Computed values

Ta segregated to the coincidence interface between Ru(0001) and N-terminated TaN(0001) in the WC structure, most stable site, one solute atom per 1.01 nm², matched at 16:13 surface cells, rotated by 13.9°, TaN strained by 2.2% and 2.2% by r²SCAN (remark: an idealized interface, with no sites tried inside the TaN) => closest Ta-N separation at the solute atom 2.07 Å, closest Ta-Ru separation at the solute atom 2.65 Å, Bader charge of the tantalum solute 1.81 e, local magnetic moment of the Ta solute from Hirshfeld analysis 0.00 μB, atomic volume of the Ta solute (Voronoi) 12.6 Å3